- In3Pd2Ca3Ge [P31m]: r2SCAN meta-GGA D(E) averaged from about 0.4 eV below to about 0.4 eV above E_F 0.382 states/eV per atom